compound & symmetry & system & method & remark & electron affinity χ [eV] & measured \\
\hline
HfZr2Se6 & P-31m & sheet, 2 layers & DFT (LDA) & - & 5.47 & - \\
WS2 & - & sheet & DFT-PBEsol & - & 3.80 & - \\
tetragonal ordered Sn0.25Si0.25Ge0.5 (110) & I-42d & H-terminated 6.2 Å slab & HSE06@PBE & - & 3.06 & - \\
SiO2 & - & film, in (0001) orientation,, t ≈ 13 Å, outermost O atoms replaced with Se & HSE06@PBE & - & 3.55 & - \\
hexagonal ordered Si0.5Sn0.5 (0001) & P-6m2 & H-terminated 20.9 Å slab & HSE06@PBE & - & 3.81 & - \\
2-MnP4 & P-1 & (001) surface, 9.8 Å film & PBE+U & doubtful & 4.55 & - \\
diamond-cubic Ge & Fd-3m & (110) surface, 18.3 Å film, hydrogen-capped & SCAN & - & 4.04 & - \\
orthorhombic Ta2O5 (110) & Cmmm & 3.7 Å thin film & DFT-PBEsol & - & 3.96 & Ta2O5 (phase not stated): electron affinity = 3.2 eV \\